DFT results

Task: estimate the r2SCAN+U result for VSbO2 (C2/m, No. 12).
Answer: elastic stiffness constant C46 -5.2 GPa

Q: What does r2SCAN give for CuAgAu6 (P4/mmm)?
A: The real relative permittivity (n² − k²) at 633 nm is -10 and the imaginary relative permittivity (2nk) at 633 nm is 3.3.

Task: estimate the r2SCAN result for Ru2TiY (P4/mmm, No. 123).
Answer: reflectance (λ = 450 nm) 50 %, reflectance (λ = 550 nm) 57 %, reflectance (λ = 633 nm) 54 % and reflectance (λ = 650 nm) 54 %

Task: estimate the r2SCAN result for Ga3MoMg2 (Cmcm, No. 63).
Answer: elastic stiffness constant C44 56.2 GPa, elastic stiffness constant C55 32.7 GPa and elastic stiffness constant C66 83.5 GPa

Q: What does r2SCAN give for MgZr5Sb3 (P63/mcm)?
A: The hyperbolic bandwidth is 0.00 eV and the absorptive part ε2 of the interband dielectric function averaged from 800 to 2500 nm is 38.

Q: What does r2SCAN+rVV10 give for Cs3SbS4·H2O (P21/c)?
A: The first-neighbor distance r(O–H) is 0.99 Å, the first-neighbor distance r(H–S) is 2.18 Å, the first-neighbor distance r(Sb–S) is 2.33 Å and the first-neighbor distance r(Cs–O) is 3.21 Å.

Task: estimate the r2SCAN+rVV10 result for C6H16I2N2Pt (C2/c, No. 15).
Answer: magnitude of the I quadrupole coupling constant 1004 MHz and maximum iodine nuclear quadrupole resonance (NQR) frequency 299 MHz

Q: What does r2SCAN give for LiTmNiSn (F-43m)?
A: The mean atomic volume is 17 Å^3/atom.

Task: estimate the HSE06 result for ordered Mg0.5Cd0.5S (P3m1, No. 156).
Answer: calculated E_gap 3.0 eV

Task: estimate the r2SCAN+rVV10 result for Sr3MgI6Br2 (C2/m).
Answer: E above hull 69 meV per atom, energy of cohesion 3.44 eV/atom, crystal density 4.10 g cm⁻³ and DFT+SOC formation energy -1.815 eV/atom

Task: estimate the HSE06 result for ZrMn3Na4Se8 (R-3m, No. 166).
Answer: calculated single-spin-channel band gap 2.18 eV

Task: estimate the r2SCAN result for PdMo3N (Pm-3m, No. 221).
Answer: PDOS(EF) of molybdenum 4d orbitals per eV per atom of Mo 0.96, PDOS(EF) of palladium 4d orbitals per eV per atom of Pd 0.33 and PDOS(EF) of nitrogen 2p orbitals per eV per atom of N 0.12

Task: estimate the r2SCAN+U+rVV10 result for RbCdFeBr5 (C2/c).
Answer: iron electric field gradient (Vzz) 18.3 ×10²¹ V/m² and asymmetry parameter of the electric field gradient at Fe 0.10

Task: estimate the r2SCAN+rVV10 result for U2LiK2S6 (C2/m, No. 12).
Answer: mean Bader atomic volume of potassium 21.7 Å3, mean Bader atomic volume of lithium 4.2 Å3, mean Bader atomic volume of uranium 18.9 Å3 and mean Bader atomic volume of sulfur 34.2 Å3

Q: What does r2SCAN+rVV10 give for InI3 (C2/c, No. 15)?
A: The indium electric field gradient (Vzz) is -12.1 ×10²¹ V/m², the asymmetry parameter of the electric field gradient at In is 0.88, the magnitude of the In quadrupole coupling constant is 225 MHz and the maximum indium nuclear quadrupole resonance (NQR) frequency is 35.1 MHz.

Task: estimate the r2SCAN+rVV10 result for SrAu3Bi3 (P63/m).
Answer: PDOS(EF) of strontium 4d orbitals per eV per atom of Sr 0.17, PDOS(EF) of gold 5d orbitals per eV per atom of Au 0.049, PDOS(EF) of bismuth 6s orbitals per eV per atom of Bi 0.025 and PDOS(EF) of bismuth 6p orbitals per eV per atom of Bi 0.33